{"compound": "Ru at the Σ9 (114)[1-10] symmetric tilt grain boundary in fcc Ir", "system": "substituting on the most compressed Ir site, one solute atom per 1.25 nm²", "method": "DFT-r2SCAN", "remark": "this method missed its lab check", "energy of the segregated solute minus that of the solute on a substitutional site in bulk Ir [eV]": 0.03}